r²SCAN run on m-hafnium oxide, Li_Hf center, total spin moment of 0 μB in the -1 charge state and 1 μB in the -2 charge state, with a metastable structure in the -2 charge state (remark: one charge is never the lowest (negative U)) finished: offset ΔQ of the potential energy curve minima for charge states -1 and -2 = 6.80 amu^½ Å, ΔR_max between charge states -1 and -2 = 0.91 Å
HISS run on low quartz (silica), Cd_Si center, spin-polarized, total moment 1 μB at charge state -1 and 0 μB at charge state -2 finished: offset ΔQ of the potential energy curve minima for charge states -1 and -2 = 5.87 amu^½ Å, ΔR_max between charge states -1 and -2 = 0.45 Å
DD-r2SCAN run on silicon-I, Pd_Si center, spin-polarized, total moment 1 μB at charge state +1 and 0 μB at charge state 0 (remark: the spin is unsure) finished: offset ΔQ of the potential energy curve minima for charge states +1 and 0 = 2.64 amu^½ Å, ΔR_max between charge states +1 and 0 = 0.16 Å
DD-r2SCAN run on β-silicon nitride (No. 176), H_i center, total spin moment of 0 μB in the +1 charge state and 1 μB in the 0 charge state, with a metastable structure in the 0 charge state (remark: one charge is never the lowest (negative U)) finished: offset ΔQ of the potential energy curve minima for charge states +1 and 0 = 2.05 amu^½ Å, ΔR_max between charge states +1 and 0 = 0.19 Å